DFT results

[r2SCAN] PtAg3 [Pm-3m], magnesium at the silver position, substituted fraction x = 1/24: substitution energy E_sub = -1.43 eV
[PET-OMat-S (machine-learned potential)] Cu2SnSSe2 [Cmc2_1] (remark: without LO-TO splitting): highest phonon wavenumber at q = 0 (without LO–TO splitting) = 265 cm^-1
[MS-B86bl] In3PAs2 [P-3m1], (10-10) surface, 10.2 Å film (remark: doubtful: it includes the strain energy of another functional's geometry): E_surf = 0.58 J/m2
[TM] Zr2V3Ir [R-3m], Mn substituting for V, 1 in 12 (remark: doubtful: the average over energy may be far from the value at the Fermi level itself, and can even change the other way): average DOS within approximately ±0.4 eV of the Fermi level = 0.852 states/eV per atom
[PBEsol] TaSSe, chlorine at the sulfur position in a sheet, substituted fraction x = 1/12: substitution energy E_sub = -0.63 eV
[r2SCAN] SbP5 [P2_1/m], (001) face, 5.4 Å thick layer: electron affinity χ = 4.42 eV
[r²SCAN+rVV10] SiO2 [C2/c], bromine at the oxygen position (site 1 of 3), doped with 4.17% bromine: net μ_spin per cell = 1 μ_B, maximum atom-resolved spin moment = 0.136 μ_B
[r2SCAN] CaPd2Sn [P6_3/mmc]: average volume per atom = 20.8 Å³/atom
[PBEsol] HfCo2Al5 [I4/mmm]: average DOS within approximately ±0.2 eV of the Fermi level = 0.460 states/eV per atom, Voigt–Reuss–Hill shear modulus = 95.58 GPa, polycrystalline Young's modulus (Hill) = 232.2 GPa, elastic stiffness constant C11 = 253.7 GPa, elastic stiffness constant C12 = 77.59 GPa, elastic stiffness constant C13 = 85.88 GPa
[HSE06] ThPbI5Br [Cc]: cell length a = 7.714 Å, cell length b = 13.44 Å, unit cell dimension c = 14.14 Å
[r2SCAN] Pb2FeTaO6 [I4/m], (100) face, 8.4 Å thick layer (remark: not the ground state): electron affinity χ = 4.69 eV
[PBEsol] Hf4NbC2N3 [Cm]: average DOS within approximately ±0.4 eV of the Fermi level = 0.285 states/eV per atom
[PBEsol] MgZn3Se2TeS [Cm]: average electron effective mass = 0.13 mₑ
[r2SCAN] Sr2Mn2SnO8 [C2/m], (110) surface, 5.2 Å film: E_surf = 0.90 J/m2
[LDA] KNa4I5 [Immm], Ca substituting for K, 1 in 5 (remark: doubtful: it includes the strain energy of another functional's geometry): substitution energy E_sub = 1.38 eV
[PBEsol+D3] NaAgC2 [P4/mmm], (110) face, 10.5 Å thick layer: E_vac − E_VBM = 5.46 eV